DFT results

* Sr4Cu4SOSe2F4 in I4mm: SevenNet-l3i5 (machine-learned potential) (remark: doubtful: the cell and its end members may not have kept one structure) energy of mixing from Sr2Cu2SSeF2 and Sr2Cu2OSeF2 in the P4mm structure 0.466 meV/atom